r²SCAN gives Nb2Y2C3(001) (space group C2/m, monoclinic) a specific surface energy of 1.7 J/m².
r2SCAN+rVV10 gives ordered CdGeSb0.5P1.5(10-1) (space group C2, monoclinic) a specific surface energy of 0.8 J/m².
r2SCAN+rVV10 predicts that Tc2Y(10-10) (space group P63/mmc, hexagonal) has a specific surface energy of 2.0 J/m².
r²SCAN predicts that Fe5Ge(010) (space group C2/m, monoclinic) has a specific surface energy of 2.1 J/m².
r2SCAN+rVV10 predicts that the (11-20) surface of SrTaSe3 (space group P63/mmc) (remark: perhaps lowered by a distortion) has a specific surface energy of 0.4 J/m².
r²SCAN predicts that Ru2Zr(11-23) (space group P63/mmc, hexagonal) has a specific surface energy of 2.6 J/m².
r²SCAN gives the (110) surface of Mg4Cd11SnTe16 (space group I-42m) a specific surface energy of 0.2 J/m².
GGA-PBEsol predicts that Nb3B2(001) (space group P4/mbm, tetragonal) has a specific surface energy of 3.6 J/m².
r²SCAN gives Al2NbTi3(10-12) (space group P-3m1, trigonal) a specific surface energy of 2.0 J/m².
r²SCAN gives the (113) surface of TaAlGe (space group Fdd2) a specific surface energy of 2.0 J/m².
r²SCAN predicts that Al2SeO6(100) (space group Pnnm, orthorhombic) has a specific surface energy of 1.2 J/m².
r²SCAN predicts that the (001) surface of Bi3RuNb12O36 (space group P1) has a specific surface energy of 0.9 J/m².
r²SCAN predicts that the (100) surface of Hg27NS26 (space group F-43m) has a specific surface energy of 0.4 J/m².
r²SCAN predicts that the (010) surface of Cu2CdSiSe3S (space group Pmn21) has a specific surface energy of 0.2 J/m².
r2SCAN+rVV10 predicts that the (001) surface of Sr2MgTeO6 (space group C2/m) has a specific surface energy of 1.6 J/m².
r²SCAN gives the (100) surface of Y5Si2As2 (space group Cmce) a specific surface energy of 0.8 J/m².